DFT results

formula & space group & case & method & result \\
\hline
InAl4P4Sb & R3m, No. 160 & neutral phosphorus vacancy defect (site 1 of 4), 40 atoms/cell & DFT-r2SCAN & avg. 1NN radial relaxation around the defect (+ outward, − inward) -0.291 Å; largest atomic shift in the host crystal 0.373 Å \\
Ca3N2 & P-3m1 & (11-20) surface, 11.5 Å film & PBEsol+D3(BJ) & electron affinity χ 2.1 eV \\